Simulation summary

* ZnSe, K in an interstitial position: DD-RSH-CAM (remark: a lower state may be missing; this method missed its lab check) highest stable charge state 1 e, lower limit of the stable charge states 0.00 e
* beta-YF3, H-for-F substitution, Wyckoff site 8d, coordinated by 3 Y and 8 F at an average distance of 2.55 Å: hybrid DFT (HSE06) (remark: a further charge may be stable) highest stable charge state 2 e
* monoclinic As2Se3 [P21/c], interstitial Au: r2SCAN+rVV10 with HSE06 band edges (remark: a lower state may be missing; a charge may not be stable) highest stable charge state 3 e
* Al on W's site beside a vacancy of Se in free-standing monolayer 2H-WSe2: hybrid DFT (HSE06) (remark: a charge is only barely stable) most positive stable charge state 1 e, lower limit of the stable charge-state range -1 e
* rhombohedral TiBaO3, Sc-for-Ba substitution: hybrid DFT (HSE06) (remark: a further charge may be stable; this method missed its lab check) highest stable charge state 1 e, lower limit of the stable charge states 0.00 e
* Al8SbAs7 [F-43m], Se on As's site, an ordered alloy, on the 24g site with 4 Al neighbours at a mean 2.47 Å: DD-RSH-CAM (remark: this method missed its lab check) highest stable charge state 1 e, lower limit of the stable charge states 0.00 e
* Ge4SeS3 [P-1, #2], Pt in an interstitial position, alloy with ordered site occupancies: DD-RSH-CAM (remark: a lower state may be missing; a further charge may be stable; this method missed its lab check) highest stable charge state 2 e, lower limit of the stable charge states 0.00 e
* Al3InAs4 [P-43m, #215], Rh-for-In substitution, alloy with ordered site occupancies: hybrid DFT (HSE06) (remark: a charge may not be stable) highest stable charge state 2 e, lower limit of the stable charge states -2 e
* Al3GaP4 [P-43m, #215], Na-for-Al substitution, alloy with ordered site occupancies: r2SCAN with HSE06 band edges highest stable charge state 1 e, lower limit of the stable charge states -2 e
* inverse spinel SnZn2O4 [P4_122, #91], Pt-for-Sn substitution: r2SCAN with HSE06 band edges (remark: a charge may not be stable; the carriers may be the host's own) highest stable charge state 2 e
* AlGa7As8 [F-43m, #216], Na in an interstitial position, alloy with ordered site occupancies: r2SCAN with HSE06 band edges (remark: a lower state may be missing) highest stable charge state 1 e, lower limit of the stable charge states 0.00 e
* rhombohedral MoS2, Li-for-Mo substitution: DD-RSH-CAM highest stable charge state 0.00 e
* ferroelectric TaLiO3 [R3c, #161], Rh-for-Li substitution: hybrid DFT (HSE06) (remark: a further charge may be stable; the carriers may be the host's own; a charge may not be stable) highest stable charge state 5 e
* cubic ZnS, Si-for-Zn substitution: DD-RSH-CAM highest stable charge state 2 e
* Zn4SeS3 [P-43m, #215], vanadium-for-Zn substitution, alloy with ordered site occupancies: hybrid DFT (HSE06) (remark: this method missed its lab check) highest stable charge state 1 e, lower limit of the stable charge states 0.00 e
* zinc blende AlP [F-43m, #216], Sr-for-Al substitution: DD-RSH-CAM (remark: this method missed its lab check) highest stable charge state 1 e, lower limit of the stable charge states -1 e
* AlGa3P4 [P-43m, #215], As-for-Al substitution, alloy with ordered site occupancies: r2SCAN with HSE06 band edges highest stable charge state 2 e
* CdMg3Te4 [P-43m, #215], Fe-for-Cd substitution, alloy with ordered site occupancies: hybrid DFT (HSE06) (remark: this method missed its lab check) highest stable charge state 1 e, lower limit of the stable charge states -1 e
* rhombohedral InSe, Ag in an interstitial position: DD-RSH-CAM (remark: a lower state may be missing; this method missed its lab check) highest stable charge state 1 e, lower limit of the stable charge states 0.00 e
* wurtzite CdS, Pd in an interstitial position: hybrid DFT (HSE06) (remark: a lower state may be missing; a further charge may be stable; a charge may not be stable; this method missed its lab check) highest stable charge state 2 e
* 2H-MoTe2, Co-for-Mo substitution: r2SCAN+rVV10 with HSE06 band edges (remark: a further charge may be stable; this method missed its lab check) highest stable charge state 1 e
* cubic Dy2O3, Se-for-O substitution: r2SCAN with HSE06 band edges (remark: a further charge may be stable; the carriers may be the host's own; a charge may not be stable) highest stable charge state 6 e
* rhombohedral Bi2Se3 [R-3m, #166], Cl in an interstitial position: DD-RSH-CAM (remark: a lower state may be missing; this method missed its lab check) highest stable charge state 1 e
* ZrO2 [Pca21], interstitial Si: DD-RSH-CAM (remark: a lower state may be missing; this method missed its lab check) highest stable charge state 4 e
* zinc blende BAs, Cd-for-B substitution: hybrid DFT (HSE06) (remark: a charge may not be stable; not checked against measurements) highest stable charge state 1 e
* HfZrO4 [Cmmm], Pt on Zr's site: hybrid DFT (HSE06) (remark: a charge may not be stable) highest stable charge state 2 e
* BiSbTe3 [P2/m, #10], Zn in an interstitial position, alloy with ordered site occupancies: r2SCAN+rVV10 with HSE06 band edges (remark: a further charge may be stable; a lower state may be missing; this method missed its lab check) highest stable charge state 2 e, lower limit of the stable charge states 0.00 e
* alpha-Al2O3 [R-3c], Y on Al's site: DD-RSH-CAM (remark: a further charge may be stable) highest stable charge state 1 e
* Ta on S's site in free-standing monolayer 2H-WS2: dielectric-dependent range-separated hybrid r2SCAN (remark: a charge is only barely stable) most positive stable charge state 1 e, lower limit of the stable charge-state range -1 e
* Al7InN8 [Cm, #8], Au-for-In substitution, alloy with ordered site occupancies: DD-RSH-CAM (remark: a charge may not be stable) highest stable charge state 2 e
* Si2CN4 [Aea2, #41], Er-for-Si substitution: r2SCAN with HSE06 band edges (remark: this method missed its lab check) highest stable charge state 3 e, lower limit of the stable charge states -1 e
* BN [F-43m], Br on N's site: r2SCAN with HSE06 band edges highest stable charge state 2 e